DFT results

Ru-segregated Rh(111)/TiN(001) coincidence interface, ground-state solute site, one solute per 1.00 nm² of interface, lattice-matched at 16:11 surface cells with a 4.3° twist, TiN strained by 2.4% and -0.8%; r²SCAN (remark: an idealized interface, with no sites tried inside the TiN); nearest Rh neighbour distance from the Ru solute: 2.63 angstrom; net Bader charge of the Ru solute: 0.24 e; Voronoi volume of the Ru solute: 13.8 Å^3